The initial uptake of (cyclopentadienyl)tris(dimethylamido)hafnium after the inhibitor acetylacetone (enol) (100 Pa; a layer with a one-molecule gap in each cell wherever it stays) on clean W(110) vs. amorphous SiO2 with 4.1 OH/nm² (P_prec = 10 Pa) was studied in transition-state theory on optB88-vdW//r²SCAN+rVV10 (no better than guessing on published processes) (remark: r2SCAN+rVV10 missed its lab check on sticking probabilities; first steps on ideal surfaces, not a film's selectivity; one patch of a glass that a learned potential made; the slab has a lower form; this approach missed its lab check on selectivity; uptake on W(110) may be too high), where its log10 of the ratio of the uptake rate on W(110) to that on SiO2 at 250 °C equals -3.5 and its log10 of the ratio of the uptake rate on W(110) to that on SiO2 at 350 °C equals -4.7.